LAK on r²SCAN geometries predicts that an In atom (bonded to 5 O; 2.64 Å from the defect) at interstitial H (charge +1; as a hydroxyl; nearest metals In at 2.6 Å, Zn at 2.7 Å, Zn at 2.7 Å, Zn at 2.7 Å and Ga at 3.3 Å) in amorphous InGaZnO4 of low density (5.24 g/cm³) (remark: such values missed their lab check, which had only other elements; a learned potential made the glass) has a ¹¹⁵In nuclear quadrupole coupling constant (C_Q) of 209 MHz.